First-principles data

Calculations on the reaction Ru(CH2CHCHCH2)(PhEt)* → Ru(PhEt)* + CH2CHCHCH2* on Ru(0001) (PhEt: ethylbenzene) with r2SCAN+rVV10//rev-vdW-DF2 (remark: the same calculation in rev-vdW-DF2 missed its lab check; DFT didn't follow the whole path) yield a reaction barrier measured from the adsorbed reactant of 0.46 eV and an apparent activation barrier, referenced to the gas-phase reactant of -3.45 eV. With r2SCAN+rVV10, we obtain for polar orthorhombic (Pca21) Hf0.5Zr0.5O2 with In on 12.5% of the cation sites and compensating vacancies on 3.12% of the O sites (stress-free, one quasi-random Hf14Zr14In4O62 cell, single domain, axis 1 the long one and 3 along the polarization as counted from fluorite) (remark: not checked against measurements) a stiffness coefficient C11 of 319 GPa, a stiffness coefficient C22 of 386 GPa, a stiffness coefficient C33 of 392 GPa, a stiffness coefficient C23 of 137 GPa, a stiffness coefficient C13 of 106 GPa and a stiffness coefficient C12 of 141 GPa. Calculations on the aqueous cleavage of the Si-N bond of Si(NHSiH3)(OSiH3)(OH)-NHSiH3 (a cluster model of silicon oxynitride) by water (helped by H3PO4) (3 further explicit waters, etchant at 1 mol/L, associative path) with LC-ωPBE-D3(BJ)/SMD//B3LYP-D4 (remark: this method missed its lab check; in ωB97M-V/SMD it lies below a neighboring minimum, so is no barrier from that side) yield a free energy of the hydrogen-transfer transition state TS2 with respect to the isolated reactants at 25 °C of 30.1 kJ mol⁻¹. With r2SCAN, we obtain for a H–O defect pair (H_i–O_i) in α-Al2O3 (q = -1) (remark: such values missed their lab check) a defect-induced change in the 1s binding energy of one oxygen atom 3.1 Å from the center of the defect (initial-state model, relative to the perfect crystal) of -0.61 eV, a defect-induced change in the 1s binding energy of one oxygen atom 3.4 Å from the center of the defect (initial-state model, relative to the perfect crystal) of -1.09 eV, a defect-induced change in the 1s binding energy of one oxygen atom 5.1 Å from the center of the defect (initial-state model, relative to the perfect crystal) of -0.75 eV, a defect-induced change in the 1s binding energy of one oxygen atom 5.2 Å from the center of the defect (initial-state model, relative to the perfect crystal) of -0.60 eV and a defect-induced change in the 1s binding energy of one oxygen atom 5.3 Å from the center of the defect (initial-state model, relative to the perfect crystal) of -0.71 eV. With rev-vdW-DF2//r2SCAN+rVV10, we obtain for aniline adsorbed on amorphous Si3N4 with 4.3 NH2 and 4.3 NH per nm² (coverage 0.86 per nm², intact) (remark: not checked against measurements; one small patch, and a learned potential made the glass; the surface is metastable, as it has a lower form) an adsorption energy (negative if bound) of -0.81 eV. Calculations on dissociative electron ionisation of an isolated IF2 molecule giving neutral IF, F⁺ and 2 outgoing electrons with ωB97M-V//ωB97X-D3(BJ) (remark: not checked against measurements) yield a thermodynamic threshold energy at 0 K of 19.48 eV. Calculations on surface decomposition of SiH2F* to SiH2* + F* on the Si termination of Mo5Si3(110) with optB88-vdW//rev-vdW-DF2 (remark: not checked against measurements) yield a ΔrE for separately adsorbed species of 0.56 eV. With ωB97M-V/SMD//B3LYP-D4 with no outer waters, we obtain for aqueous [Cu(C2H4N4)(H2O)2]⁺ (T-shaped, singlet, ligand bound by 1 ring N, protonated at ring N; ligand, in any protonation state: 3-amino-1,2,4-triazole) an intrinsic atomic orbital (IAO) charge of the Cu atom of 0.72 e, an intrinsic atomic orbital charge on the 3-amino-1,2,4-triazole ligand of 0.12 e, a mean IAO charge of the aqua ligands of 0.08 e and an IAO partial charge of the most positively charged hydrogen atom of 0.442 e. With HSE06, we obtain for wurtzite-structure AlN containing 16.7 at.% indium and 16.7 at.% gadolinium relative to total cations (zero external stress, random alloy modelled by one Al32In8Gd8N48 SQS) a static k value perpendicular to the c-axis at fixed strain of 9.74 and an ε33^S (static) of 11.65. With HSE06 on r2SCAN geometries, we obtain for an O atom (bonded to 1 In, 1 Ga and 2 Zn at 1.85 to 2.35 Å) in amorphous InGaZnO4 (quenched sample no. 3, free of defects) (remark: such values missed their lab check; a learned potential made the glass) a ¹⁷O QCC (C_Q) of -2.97 MHz. With collision-limit rate theory on ωB97M-V//ωB97X-D3(BJ), we obtain for the protonolysis reaction CuCl(g) + HCOOH(g) → Cu(HCOO)(g) + HCl(g) (remark: this method missed its lab check on rates; no saddle was found, and the real rate may be far lower; the pair may be trapped as a complex) a log10 of an upper limit on the reaction probability per collision at 100 °C in the high-pressure limit of -6.4, a log10 of an upper limit on the reaction probability per collision at 200 °C in the high-pressure limit of -5.2, a log10 of an upper limit on the reaction probability per collision at 300 °C in the high-pressure limit of -4.3 and a log10 of an upper limit on the reaction probability per collision at 400 °C in the high-pressure limit of -3.7. With ωB97M-V//ωB97X-D3(BJ), we obtain for the SiCl3⁺ + NiPr2 + 2e⁻ channel in electron ionization of gas-phase SiCl3(NiPr2) (remark: not checked against measurements) a thermodynamic threshold energy at 0 K of 11.94 eV. Calculations on the reaction Si-O + H2 → Si-H + H-O of one molecule with one Si-O bond in organosilicate glass (SiCOH) with CH3/Si = 1 (Si22C22O33H66 model) (one bond selected for low ETS, r = 1.63 Å, θ(Si–O–Si) = 132°, nearest neighbors of attacked Si: 3 O and 1 C, of leaving O: 2 Si) with r2SCAN+rVV10 (remark: the glass is a bond-switching model) yield a zero-point energy correction to the pre-reaction complex energy (relative to the free gas and the empty glass) of 0.03 eV, a ΔE_ZPE at the TS (vs. free gas + empty glass) of 0.11 eV and a ΔE_ZPE for the reaction (starting from the free gas and the empty glass) of 0.25 eV. With ωB97M-V/C-PCM//B3LYP-D4, we obtain for the H2O2-induced oxidation in water of the Ge–Si linkage in a Ge(SiH3)(OH)2–SiH3 cluster representing SiGe (explicit solvation by 3 extra waters, 1 molar etchant, oxidation in more than one elementary step) (remark: this method missed its lab check) a ΔG of the reactant complex vs. separated reactants (25 °C) of 14.8 kJ mol⁻¹, a Gibbs energy change at 25 °C on going from the separated reactants to transition state 1 (Si-O formation accompanied by 2 H transfers) of 86.0 kJ mol⁻¹, a free energy of INT1 (bond still intact) relative to isolated reactants at 25 °C of 77.8 kJ mol⁻¹, a ΔG_TS2 relative to the free reactants (Ge-Si breaking, T = 25 °C) of 77.8 kJ mol⁻¹, a free-energy change at 25 °C from the separated reactants to the second intermediate (in which the bond is broken and the site left vacant) of 20.6 kJ mol⁻¹ and a Gibbs energy of the third transition state relative to the separated reactants (Ge-O forms, O-O breaks and 2 H transfers, 25 °C) of 55.5 kJ/mol. Calculations on the 90° Shockley partial in ZnS (F-43m) (Burgers vector 1/6⟨112⟩, line along ⟨110⟩, glide plane (111), lowest core structure found, dipole array with cores 18 Å apart) with dielectric-dependent r2SCAN hybrid on r2SCAN geometries (remark: the same calculation in HSE06 missed its lab check) yield an energy of the highest occupied state above the bulk valence band maximum, taken over both cores, for a bulk band gap of 3.95 eV of 1.74 eV and a lowest unoccupied state above the bulk valence band maximum, over both dislocation cores, for a bulk band gap of 3.95 eV of 3.26 eV. With HSE06, we obtain for a N–Cu defect pair (N_O–Cu_i) in baddeleyite-type HfO2 (minimum-energy configuration at every charge state) (remark: not checked against measurements) a minimum principal component of the elastic dipole tensor for q = 0 (positive = expansive) of 6.3 eV, an intermediate eigenvalue of the elastic dipole tensor in charge state 0 (positive for lattice expansion) of 8.7 eV and a maximum eigenvalue of the elastic dipole tensor Pij for q = 0 (positive = expansive) of 14.3 eV. With transition-state theory on rev-vdW-DF2//r2SCAN+rVV10 (no better than guessing on published processes), we obtain for the initial uptake of HfCl4 after the inhibitor benzaldehyde (100 Pa; a full layer wherever it stays) on clean ruthenium (0001) versus OH-terminated amorphous HfO2 (6.7 OH/nm²) (P_prec = 10 Pa) (remark: this method missed its lab check on sticking probabilities; first steps on ideal surfaces, not a film's selectivity; one patch of a glass that a learned potential made; the limits are for a further step that takes 1 s or no time; this approach missed its lab check on selectivity; uptake on HfO2 may be too high; uptake on Ru(0001) may be too high) a lower bound on the uptake rate on Ru(0001) relative to that on HfO2 at 250 °C, as log10 of -8.2, a lower bound on the uptake rate on Ru(0001) relative to that on HfO2 at 350 °C, as log10 of -9.6, an upper bound on log10 of the uptake-rate ratio, Ru(0001) to HfO2, at 250 °C of -6.1 and an upper bound on log10 of the uptake-rate ratio, Ru(0001) to HfO2, at 350 °C of -5.9. Calculations on a Ru adatom on Rh(100) with r2SCAN+rVV10 (remark: the program warned about an electronic state; functionals disagree on its spin) yield a d(ad–Rh), shortest, most stable site of 2.48 angstrom, an adatom height at the lowest-energy site, relative to the outermost atom of the clean surface of 1.62 angstrom, a net atomic charge from Bader analysis at the most stable site of 0.22 e and a Hirshfeld spin moment (absolute value) of the adsorbed atom at its global-minimum adsorption site of 2.12 μB. With B3LYP-D4/C-PCM, we obtain for the second transition state in the aqueous cleavage of the Si-O bond of Si(OH)3-OSiF3 (a cluster model of SiO2) by OH⁻ (3 further explicit waters, etchant at 1 mol/L, associative path; at this point: Si-O breaks) a Si-O bond distance (bond to the leaving group) of 2.268 angstrom and an imaginary frequency magnitude of 173 cm-1. With r2SCAN, we obtain for an O atom (neighbours Zn at 1.89 Å (which has 4 O), Zn at 1.98 Å (4 O), In at 2.04 Å (6 O), In at 2.15 Å (6 O)) in amorphous ternary oxide containing indium and zinc in a mole ratio of 1 to 1 (quenched sample no. 4, free of defects) (remark: not checked against measurements; a learned potential made the glass) an initial-state contribution to the O 1s binding energy shift from the average over O atoms in the defect-free film of 0.22 eV. Calculations on the reaction O-H* + MoOCl4 → O-MoOCl3* + HCl on amorphous Ta2O5 film surface with an areal OH density of 4.7/nm² (supercell area 1.27 nm², p_gas = 10 Pa) with transition-state theory on r2SCAN+rVV10 (remark: this method missed its lab check on sticking probabilities; a lower path may exist; a proton moves first, over the path's highest saddle; includes a surface proton's move; one patch of a glass that a learned potential made; other bonds change too; the slab has a lower form) yield a common logarithm of the net per-site reaction rate in s⁻¹ at 150 °C, competition from other reactions ignored of 4.2, a common logarithm of the net per-site reaction rate in s⁻¹ at 250 °C, competition from other reactions ignored of 4.2, a common logarithm of the net per-site reaction rate in s⁻¹ at 350 °C, competition from other reactions ignored of 4.1 and a common logarithm of the net per-site reaction rate in s⁻¹ at 450 °C, competition from other reactions ignored of 4.1. With r2SCAN, we obtain for wurtzite-structure AlN containing 8.33 at.% beryllium and 8.33 at.% silicon relative to total cations (zero stress, single Al40Be4Si4N48 SQS, monodomain state) (remark: not checked against measurements) a piezoelectric modulus e33 of 1.36 C/m2, a piezoelectric modulus e31 of -0.53 C/m2, a piezoelectric modulus e15 of -0.24 C/m2 and an effective piezoelectric stress coefficient e31,f of a clamped film of -0.91 C/m2. With r2SCAN with HSE06 band edges, we obtain for Sb incorporated on the Sc sublattice (SbSc) in C-type Sc2O3 (at the 8a Wyckoff position with 6 O nearest neighbours, average distance 2.12 Å) a ZPL position for hole capture by a center of charge 0 of 3.00 eV, a relaxation energy E_rel (hole capture, initial charge 0) of 1.16 eV, a ⟨ħω⟩ (h⁺ capture, initial q = 0) of 60 meV, a lower bound to the Huang-Rhys S factor for hole capture at a centre in charge state 0 of 19.3, a classical hole capture barrier (q = 0) of 0.72 eV and an emission linewidth at 300 K for hole capture by the 0 charge state of 0.69 eV. Calculations on the gas-phase reaction SiH3(NEt2) → SiH4 + EtN=CHMe with r2SCAN-D4//PBE0-D3(BJ) (remark: not checked against measurements) yield a molar enthalpy of reaction, Δ_rH_m, at 298 K of 109.5 kJ mol⁻¹.